Calculated properties

At the r2SCAN+SOC level, Pd₂AuTe₆ (P-31c) shows a DOS within ~0.4 eV of E_F of 0.512 states/eV per atom.
According to PBEsol, Cu₃IrIn₈ (Pm-3m) (external pressure of 3 GPa) (remark: doubtful) has a DOS within ~0.4 eV of E_F of 0.403 states/eV per atom.
According to BEEF-vdW, MnCu2Zn (P4/mmm) (-1% biaxial strain in the (001) plane) has a DOS within ~0.4 eV of E_F of 0.641 states/eV per atom and a largest single-site spin moment (m_max) of 3.146 Bohr magnetons.
According to PBEsol, In₄Sn₄BiSb₃ (Cm) has a DOS within ~0.4 eV of E_F of 0.434 states/eV per atom and a relative energy vs. P3m1 ordering of -0.343 meV atom⁻¹.